First-principles data

## MnNbSe4 (#12)
r2SCAN+rVV10 results
modulus of rigidity: 21.2 GPa
Young's modulus of elasticity: 53.0 GPa
Poisson ratio: 0.25
D_calc: 5.77 g/cm³
B: 32.1 GPa
Ranganathan–Ostoja-Starzewski anisotropy index: 1.5